DFT results

ordered Sn0.75Ge0.25Se2 [C2, no. 5] was studied in PBEsol+D3(BJ) (remark: doubtful: it includes the strain energy of another functional's geometry), where its energy relative to the composition-weighted average of GeSe2 and SnSe2 in their I-42d forms equals 1.918 meV atom⁻¹.